Calculated properties

Compound	Method	Remark	Thermochemical threshold energy at 0 K [eV]
the gas-phase dissociative ionization e⁻ + FeBr(CO)3 → FeBr(CO)2⁺ + CO + 2 e⁻	CCSD(T)//ωB97X-D3(BJ)	not checked against measurements; a large triples correction; a ground state's spin is unsure	8.74
gas-phase ion-pair formation e⁻ + ZrPh(OMe)3 → Zr(OMe)3⁺ + Ph⁻ + e⁻	B2GP-PLYP-D3(BJ)//ωB97X-D3(BJ)	not checked against measurements	8.38